DFT results

| formula | symmetry | system | theory | result |
|---|---|---|---|---|
| Sc3Zr2 | C2/m | - | r²SCAN | formation energy 0.03 eV/atom |
| ScZr$_{2}$Bi | Cmcm | - | r²SCAN | theoretical band gap 0.00 eV |
| Nd$_{5}$AsS$_{4}$ | I4/mmm | - | r²SCAN | volume 24.6 Å³/atom |
| La$_{2}$Cu$_{7}$Al$_{3}$ | P2/m | - | r²SCAN | spin polarisation of the current, negative for the minority spin 0.00 %; lowest plasma frequency of any direction 3.86 eV; highest plasma frequency of any direction 4.64 eV; resistivity times mean free path 14.3 10⁻¹⁶ Ω m²; resistivity times mean free path, along the best axis 13.0 10⁻¹⁶ Ω m²; resistivity times mean free path, along the worst axis 16.9 10⁻¹⁶ Ω m² |
| V$_{3}$O$_{2}$Te$_{4}$ | C2/m | - | r2SCAN+rVV10 | exfoliation energy 14.8 meV/Å²; exfoliation energy without the dispersion term 1.95 meV/Å² |
| anatase TiO$_{2}$ | - | - | derived from HSE06, and from the study of doping limits (r2SCAN, against HSE06's band edges) | span between the two doping limits 2.91 eV |
| Cu$_{6}$SnO$_{8}$ | Fm$\bar{3}$m | - | r²SCAN | density 5.46 g/cm³; energy above competing phases 51 meV/atom; cohesive energy 4.23 eV/atom |
| SiAs | P-3m1 | - | r2SCAN+D4 | barrier to sliding 1.84 meV/Å²; barrier to sliding, at the harder gap if there are two 1.84 meV/Å² |
| Nb$_{36}$Ga$_{17}$C$_{18}$P | P$\bar{6}$m2 | - | r²SCAN | theoretical band gap 0.00 eV |
| Zr2Pd | I4/mcm | - | r2SCAN+rVV10 | formation energy -0.47 eV/atom |
| iridarsenite (IrAs$_{2}$) | - | - | r2SCAN+rVV10 | formation energy -0.57 eV/atom |
| BiInO$_{4}$ | P2/c | - | r²SCAN | shear modulus 59 GPa; Young's modulus 156 GPa |
| Ca$_{16}$HfGe$_{15}$O$_{48}$ | P$\bar{1}$ | - | r2SCANh | density 5.34 g/cm³; energy above competing phases 64 meV/atom |
| Zn$_{5}$SeS$_{4}$ | I$\bar{4}$ | - | a fit to the RPA's screening (on r2SCAN's bands) | inverse range of the screening 1.27 Å⁻¹ |
| Nb15SiB16 | Cmm2 | - | r²SCAN | bulk modulus 263 GPa |
| HfTi$_{2}$N (0001) | P6$_{3}$/mmc | - | r²SCAN | surface energy 2.10 J/m2 |
| Sc$_{6}$Se$_{2}$S$_{3}$ | C2/m | - | r²SCAN | bulk modulus 86 GPa |
| HfVB$_{4}$ | P6/mmm | Sc as a dilute alloying solute | r²SCAN | heat of solution of Sc -3.46 eV; heat of solution of Sc at saturation -0.48 eV; change of volume by one atom of Sc -0.7 Å³ |
| MoFe$_{2}$B$_{4}$ (112) | Immm | - | r²SCAN | surface energy 2.02 J/m2 |
| Bi2Si2O7 | C2/m | interstitial S | r2SCAN, against HSE06's band edges | defect's acceptor level, above the valence-band top 2.28 eV; defect's deepest level, from the nearer band edge 1.20 eV |
| wurtz-stannite Ag$_{2}$HgGeS$_{4}$ | - | - | r²SCAN | shear modulus 15 GPa; Young's modulus 42 GPa |
| Sn$_{2}$O$_{3}$ (0001) | R$\bar{3}$ | - | r2SCAN+rVV10 | surface energy 0.13 J/m2 |
| Zn$_{3}$Al$_{2}$Te$_{6}$ | R3 | - | HSE06 | volume 30.6 Å³/atom |
| Sc$_{5}$S$_{7}$ (101) | C2/m | - | PBEsol | surface energy 0.65 J/m2 |